Calculated properties

TASK on r²SCAN+rVV10 geometries gives Ta-doped 2H-MoS2 (P63/mmc) with 3.12% of Mo sites substituted (5.8×10²⁰ cm⁻³) (layered bulk, periodic dopants (q = 0), undoped r2SCAN+rVV10 cell, w/o SOC) (remark: not checked against measurements) a Fermi level below the valence band edge (undoped host with as many holes in jellium) of 0.334 eV.
LAK on r²SCAN geometries predicts that CdTe (F-43m) with Sb on 3.12% of the Te sites (4.5×10²⁰ cm⁻³) (periodic array of neutral dopants, at the undoped r2SCAN+rVV10 lattice, no spin-orbit coupling) (remark: not checked against measurements) has a Fermi level below the valence band edge (undoped host with as many holes in jellium) of 0.125 eV.
HSE06 on r²SCAN geometries predicts that BAs (F-43m) with a substitutional zinc concentration of 1.1×10²¹ cm⁻³ (3.12% of the boron sublattice) (periodic neutral impurities, r2SCAN lattice of the undoped host, spin-orbit coupling neglected) (remark: not checked against measurements) has a Fermi level below the valence band edge (undoped host with as many holes in rigid bands) of 0.385 eV and a density of states at the Fermi level (undoped host with as many holes in rigid bands) of 4.7e+21 per eV per cm³.
r2SCAN meta-GGA predicts that F-43m AlAs containing 6.8×10²⁰ cm⁻³ of Ge_As defects (3.12% of As sites) (periodic neutral impurities, r2SCAN lattice of the undoped host, spin-orbit coupling neglected) (remark: not checked against measurements) has a Fermi level below the valence band edge of 0.114 eV and a Fermi level below the conduction band edge of 1.777 eV.
r²SCAN on r²SCAN+rVV10 geometries predicts that V-doped 2H-WS2 (P63/mmc) with 3.12% of W sites substituted (5.7×10²⁰ cm⁻³) (layered bulk, periodic dopants (q = 0), undoped r2SCAN+rVV10 cell, w/o SOC) (remark: not checked against measurements) has a Fermi level below the valence band edge of 0.319 eV and a Fermi level below the conduction band edge of 1.426 eV.
TASK on r²SCAN geometries predicts that heavily Be-doped GaAlAs2 (P-4m2) with 3.12% substitution on the Al sublattice (3.4×10²⁰ cm⁻³) (ordered alloy supercell, periodic charge-neutral doping, pristine r2SCAN lattice constants, SOC not included) (remark: not checked against measurements) has a Fermi level below the valence band edge of 0.126 eV and a Fermi level below the conduction band edge of 2.093 eV.
LAK on r²SCAN geometries gives heavily Zn-doped GaAlAs2 (P-4m2) with 3.12% substitution on the Ga sublattice (3.4×10²⁰ cm⁻³) (ordered alloy supercell, periodic charge-neutral doping, pristine r2SCAN lattice constants, SOC not included) (remark: not checked against measurements) a Fermi level below the valence band edge (undoped host with as many holes in rigid bands) of 0.120 eV and a density of states at the Fermi level (undoped host with as many holes in rigid bands) of 4.6e+21 per eV per cm³.
r2SCAN meta-GGA gives heavily zinc-doped InAlP2 (P-4m2) with 12.5% aluminum-site substitution (1.4×10²¹ cm⁻³) (ordered alloy supercell, periodic charge-neutral doping, pristine r2SCAN lattice constants, SOC not included) (remark: not checked against measurements) a Fermi level below the valence band edge of 0.258 eV and a Fermi level below the conduction band edge of 2.171 eV.
HSE06 on r²SCAN geometries gives AlAs (F-43m) with C on 3.12% of the As sites (6.8×10²⁰ cm⁻³) (periodic array of neutral dopants, at the undoped r2SCAN lattice, no spin-orbit coupling) (remark: not checked against measurements) a Fermi level below the valence band edge of 0.138 eV and a Fermi level below the conduction band edge of 2.170 eV.
TASK on r²SCAN geometries gives heavily Zn-doped Si3Ge (P-4m2) with 6.25% substitution on the Ge sublattice (7.5×10²⁰ cm⁻³) (ordered alloy supercell, periodic charge-neutral doping, pristine r2SCAN lattice constants, SOC not included) (remark: not checked against measurements) a Fermi level below the valence band edge (undoped host with as many holes in rigid bands) of 0.479 eV and a density of states at the Fermi level (undoped host with as many holes in rigid bands) of 5.3e+21 per eV per cm³.
LAK on r²SCAN geometries gives heavily Mg-doped GaAlAs2 (P-4m2) with 3.12% substitution on the Al sublattice (3.4×10²⁰ cm⁻³) (ordered alloy supercell, periodic charge-neutral doping, pristine r2SCAN lattice constants, SOC not included) (remark: not checked against measurements) a Fermi level below the valence band edge (undoped host with as many holes in rigid bands) of 0.120 eV and a density of states at the Fermi level (undoped host with as many holes in rigid bands) of 4.6e+21 per eV per cm³.